Simulation summary

## gaseous Co(O2CH), name: (formato)cobalt
binary-encounter-Bethe (BEB) theory on Hartree-Fock orbitals with an ωB97M-V threshold results
remark: not checked against measurements; Hartree-Fock's electronic state may differ from DFT's
total cross section for ionization by electron impact at 8 eV: 0.0186 Å²
total cross section for ionization by electron impact at 10 eV: 0.365 Å²
total cross section for ionization by electron impact at 12 eV: 0.673 Å²
total cross section for ionization by electron impact at 15 eV: 1.25 Å²
total cross section for ionization by electron impact at 20 eV: 2.42 Å²
total cross section for ionization by electron impact at 30 eV: 4.45 Å²

## gallium monophosphide (GaP), Ga vacancy defect, charge -2, spin 1/2, about C3v symmetry, nucleus: Ga with 4 P at 2.36 to 2.39 Å, 2.36 Å from the atom with the most spin, mean of 3 alike
r2SCAN on HSE06 geometries results
∫(ρ↑ − ρ↓) dV over the atom's Voronoi cell: 0.008 electrons

## pristine (100) surface of TiN, tetrakis(dimethylamido)molybdenum adsorbed on a full inhibitor layer of butanethiol (bound by BuSH → C4H9S* + ½ H2; 5.6 per nm²), less one molecule per cell,, in-plane cell area 1.78 nm²
transition-state theory on optB88-vdW//r2SCAN+rVV10 results
remark: not checked against measurements; its electronic state is in doubt; the reference layer relaxed to a lower form; with estimated vibrations
log10 of the molecular desorption rate constant in s⁻¹ at 150 °C: 8.6
log10 of the molecular desorption rate constant in s⁻¹ at 250 °C: 10.6
log10 of the molecular desorption rate constant in s⁻¹ at 350 °C: 11.9

## clean W(110) surface, reaction [CHO2]* + Hf(NMe2)4 → NMe2* + [CHO2]Hf(NMe2)3* (Hf(NMe2)4 = tetrakis(dimethylamido)hafnium) at a full inhibitor layer of HCOOH (bound by HCOOH → CHO2* + ½ H2; 7.4 per nm²), less one molecule per cell,, 1.48 nm² surface unit cell, gas-phase pressure of 10 Pa
transition-state theory on optB88-vdW//r2SCAN+rVV10 results
remark: not checked against measurements; an unconfirmed saddle; the product can fall back, so it assumes a further step that takes 1 s; with estimated vibrations
log10 of net reaction events per site per second at 150 °C, disregarding competing reactions: -18.1
log10 of net reaction events per site per second at 250 °C, disregarding competing reactions: -16.0
log10 of net reaction events per site per second at 350 °C, disregarding competing reactions: -15.6

## gas-phase reaction Ag(Me-amd) + H2O → Ag(OH) + HMe-amd, Me-amd: N,N'-dimethylacetamidinato
CCSD(T)//PBE0-D3(BJ) results
remark: not checked against measurements; the saddle lies below the separated products; the reactants first form a complex; the barrier from the reactants' complex may be much higher
enthalpy of activation at 298 K (one step, relative to separated reactants): -61.1 kJ mol⁻¹

## amorphous SiO2 film surface with an areal OH density of 4.1/nm², reaction O-H* + Hf(NMe2)4 → O-Hf(NMe2)3* + HNMe2 (Hf(NMe2)4 = tetrakis(dimethylamido)hafnium) at a full inhibitor layer of tris(dimethylamino)(methyl)silane (bound by SiMe(NMe2)3 + H* → SiC5H15N2* + C2H7N; 1.4 per nm²), 1.45 nm² surface unit cell, gas-phase pressure of 10 Pa
transition-state theory on r2SCAN+rVV10 results
remark: not checked against measurements; one patch of a glass that a learned potential made; the slab has a lower form; with estimated vibrations
log10 of net reaction events per site per second at 150 °C, disregarding competing reactions: -2.3
log10 of net reaction events per site per second at 250 °C, disregarding competing reactions: -3.0
log10 of net reaction events per site per second at 350 °C, disregarding competing reactions: -3.4

## CH3C(CH2)N adsorbed on Si-terminated CoSi2(111)
rev-vdW-DF2 results
remark: this method missed its lab check
formation energy referenced to gas-phase CH4, NH3 and H2: 2.15 eV

## shorted FeCAP made of (111)-oriented Pca21 ZrO2 and Ti(0001) electrodes, 6 cation planes thick, hcp Ti strained to fit the film, single domain, polarization counted from cubic fluorite
r2SCAN+rVV10 results
remark: not checked against measurements; the electrode is strained by up to 7.4%; an electrode reconstructed; an interface reacted
out-of-plane zero-field polarization of the structure at the film center, relative to cubic fluorite: 34.1 μC/cm²
electric displacement field (D) at the film midplane: 34.4 μC/cm²
out-of-plane strain at the film centre with respect to bulk constrained to the same in-plane lattice: -0.1 %

## Heusler ScCu2Ga in Fm-3m
PBEsol + Boltzmann transport with electron-phonon scattering results
remark: the same calculation in r2SCAN missed its lab check
intrinsic (phonon-limited) resistivity ρ at 295 K: 17.3 μΩ cm
electron mean free path λ at 295 K, from the ρλ product and the phonon-limited resistivity: 7.30 nm

## a-Si3N4 with an areal density of 4.3 per nm² for NH2 and 4.3 per nm² for NH, reaction NH2* + HexSH → C6H13S* + NH3 (HexSH = hexanethiol), in-plane cell area 1.16 nm²
HSE06-D3(BJ)//r2SCAN+rVV10 results
remark: r2SCAN+rVV10 missed its lab check on barriers; a higher saddle may lie on the way; its edge-sharing tetrahedra may be unusually reactive; one patch of a glass that a learned potential made; the slab has a lower form
ETS − EIS, with the adsorbed state as initial state (IS): 0.98 eV
apparent barrier (transition state vs. separated reactants): -0.04 eV

## the reaction MoO3* → MoO2* + O* on Mo(110)
rev-vdW-DF2 results
breaking Mo-O bond distance at the TS: 2.77 angstrom
magnitude of the TS imaginary frequency with the slab atoms held fixed: 154 1/cm
Bader charge on the adsorbate in the transition state (net): -2.72 e
ΔZPE‡ (forward): -0.02 eV

## vapor-phase conversion of HfI4 and AlCl3 into HfClI3 and AlCl2I by exchange of ligands
ωB97X-D3(BJ) results
reaction entropy ΔSr (298 K, 1 bar): 26.6 J/(mol K)
ZPE correction to ΔH_rxn: 0.0 kJ mol⁻¹